Crystal, System, Method, Remark, Result
TiN(100) (clean surface), "surface Ti atom (bonded to 5 N, and to F of the adsorbate; 0.1 Å below the adsorbate-free surface's top heavy atom; one of 4 alike) beside the adsorbed product of the step WF5* → WF4* + F* (earlier: WF6 dissociates at its bond to F), adsorption density 0.86 nm⁻²", r2SCAN ΔSCF on r2SCAN+rVV10 geometries, "its lab check passed, but had no case like this; the product may have lower forms", Ti 2p3/2 binding energy shift relative to the substrate peak -0.27 eV; ΔBE_initial(Ti 2p3/2) vs. substrate peak 0.50 eV; core-hole screening contribution to the Ti 2p3/2 BE shift relative to the substrate signal -0.77 eV
clean (110) surface of GaAs, "reaction GeH4(g) → GeH3* + H* (dissociative adsorption; GeH3 goes to the Ga atom and H to the As atom) at two bonded surface atoms (bare Ga and bare As), 1.35 nm² slab cell", r2SCAN+rVV10, -, new Ge-Ga bond length in the product 2.43 Å; new H-As bond length in the product 1.56 Å
amorphous oxide of Ga and Zn in the atomic ratio 1:1, "Zn atom (bonded to 4 O; 2.92 Å from the defect) at interstitial H (charge -1; as H on metal; nearest metals Ga at 1.5 Å, Zn at 2.8 Å, Zn at 2.9 Å, Ga at 3.1 Å and Ga at 3.2 Å)", LAK on r2SCAN geometries, such values missed their lab check; a learned potential made the glass; usually not the lowest form at this charge, ⁶⁷Zn NQCC (C_Q) -21.3 MHz
excess oxygen atom in a-VN, "begun with parallel moments, mean over cells, without zero-point energy", RPBE on rescaled PBEsol geometries, not checked against measurements; leaves out a cell with no converged saddle; for H in metallic glasses such barriers are mostly above the measured ones; a learned potential made the glass, permeation activation energy E_P per atom relative to O2 gas in its triplet state -0.31 eV